{"formula": "4H-SiC", "sg": "P63mc", "case": "Cl on C's site, 4H polytype, charge +2, spin 1/2, on the hexagonal site of C, about Cs symmetry, nucleus: C with 4 Si at 1.83 to 1.90 Å, 1.83 Å from the atom with the most spin, mean of 2 alike", "xc": "HSE06", "smallest-magnitude principal value of the ¹³C hyperfine tensor [MHz]": 12.8, "¹³C hyperfine tensor eigenvalue with the second-largest absolute value [MHz]": 12.9, "largest-magnitude principal value of the ¹³C hyperfine tensor [MHz]": 19.8, "core contribution to A_iso(¹³C) [MHz]": -0.82}
{"formula": "alpha-quartz SiO2", "sg": "P3221", "case": "C on Si's site next to Mg on Si's site, charge -1, spin 1/2, about C1 symmetry, nucleus: C with 3 O at 1.21 to 1.32 Å, part of the defect, 2.55 Å from the atom with the most spin", "xc": "HSE06", "smallest-magnitude principal value of the ¹³C hyperfine tensor [MHz]": -0.97, "¹³C hyperfine tensor eigenvalue with the second-largest absolute value [MHz]": -1.24, "largest-magnitude principal value of the ¹³C hyperfine tensor [MHz]": 1.67, "core contribution to A_iso(¹³C) [MHz]": 0.07}
{"formula": "C", "sg": "Fd-3m", "case": "vacancy of C, charge +1, spin 1/2, about C2v symmetry, nucleus: C with 4 C at 1.48 to 1.55 Å, 1.48 Å from the atom with the most spin, mean of 2 alike", "xc": "HSE06", "smallest-magnitude principal value of the ¹³C hyperfine tensor [MHz]": -8.55, "¹³C hyperfine tensor eigenvalue with the second-largest absolute value [MHz]": -14.6, "largest-magnitude principal value of the ¹³C hyperfine tensor [MHz]": -15.1, "core contribution to A_iso(¹³C) [MHz]": 1.22}
{"formula": "diamond cubic Si", "sg": "Fd-3m", "case": "In on Si's site next to interstitial C, charge 0, spin 1/2, about Cs symmetry, nucleus: C with 3 Si at 1.80 to 1.83 Å, part of the defect and with the most spin", "xc": "HSE06", "remark": "sensitive to the k-mesh; rough, as it's sensitive to the k-mesh", "smallest-magnitude principal value of the ¹³C hyperfine tensor [MHz]": 6.93, "¹³C hyperfine tensor eigenvalue with the second-largest absolute value [MHz]": 8.19, "largest-magnitude principal value of the ¹³C hyperfine tensor [MHz]": 154, "core contribution to A_iso(¹³C) [MHz]": -58.2}